With DFT (r2SCAN), we obtain for Ta substituting for V (next to 8 Mo and 6 V) in VMo (Pmmn) (6.25% Ta) a density of electronic states g(E) within roughly 0.4 eV on either side of the Fermi level of 0.820 states/eV per atom.
With DFT (LDA), we obtain for CuAlSeTe (No. 9) an electron effective mass of 0.10 m₀.
With r2SCAN+D3(BJ)-ATM, we obtain for TiBi2 (Fddd) a mean atomic volume of 23.9 Å³ per atom.
With DFT-PBEsol, we obtain for a (101)-oriented surface of Ca5Ag (No. 123) (11.0 Å film) an electron work function of 2.77 eV.
With DFT (r2SCAN), we obtain for Ti substituting for Mn in MnNiF6 (R-3) (1 in 4) (remark: doubtful) a substitution energy E_sub of -4.91 eV.
Calculations on a (101)-oriented surface of Ta4W5 (No. 139) (6.1 Å film) with hybrid DFT (HSE06) yield an electron work function of 4.07 eV.
Calculations on a (001)-oriented surface of YGaF6 (No. 225) (4.1 Å film) with HISS (remark: doubtful: it includes the strain energy of another functional's geometry) yield a surface energy σ of 0.80 J m-2.
With DFT (LDA), we obtain for a sheet of CaTlSCl (No. 160) (1 layer) (remark: doubtful) a valence band maximum below the vacuum level of 7.20 eV.
With optB88-vdW, we obtain for Mg2Hf2SbAs (Cmcm) (remark: doubtful: it includes the strain energy of another functional's geometry) an enthalpy of formation of -0.47 eV atom⁻¹.
Calculations on a (11-20)-oriented surface of SnSi3CGe3 (No. 160) (9.6 Å film) with DFT (LDA) yield a surface energy σ of 1.36 J m-2.
Calculations on Hf2CoCu (No. 123) with MS-PBEl yield a spin polarisation in the vicinity of the Fermi level of 15.34 % and a maximum site-projected spin moment of 1.383 Bohr magnetons.
With DFT (r2SCAN), we obtain for In2AlAs2Sb (No. 8) an enthalpy of formation of -0.37 eV atom⁻¹.
Calculations on a neutral Cu-on-Au antisite (next to 1 Au, 1 Cu and 6 Sn) in CoAu2CuSn4 (P3m1) (32-atom cell, from the pure elements) with DFT (r2SCAN) yield a formation energy of 0.39 eV.
Calculations on a neutral Na interstitial in Na5H4F (R-3m) (30-atom cell) with DFT (r2SCAN) yield a maximum displacement of a host atom from its unrelaxed position of 1.393 angstrom.
With hybrid DFT (HSE06), we obtain for MgCdTe2 (Fdd2) an orientationally averaged effective hole mass (harmonic average) of 0.336 m₀.
With DFT-PBEsol, we obtain for ordered Hf0.5Zr0.5Sb0.5As0.5 (No. 164) (remark: without LO-TO splitting) a maximum zone-center phonon frequency (no LO-TO splitting) of 270 cm-1.